Calculated properties

* thermal ALD of Ni2Al3 on Al-terminated Ni2Al3(10-11) from Ni(iPr-amd)2, then AlI3, then H2, doses: 10 Pa for 2 s then 100 Pa for 10 s then 100 Pa for 10 s, with 5 s purges, iPr-amd: N,N'-diisopropylacetamidinate: a mean-field microkinetic model on rev-vdW-DF2 (worse than guessing on published processes) (remark: this model missed its lab check; the precursor already loosens a ligand as it lands; the model has no sink for the precursor's carbon, so any that stays limits growth; saturation is unsure, as dense layers rebuild the surface; no growth of Ni2Al3, with solid AlN favoured; that may be false, as this functional puts deposition too far uphill) net Al loading per cycle at T = 400 °C 0.00 atoms/nm², net Ni loading per cycle at T = 400 °C 0.00 atoms/nm²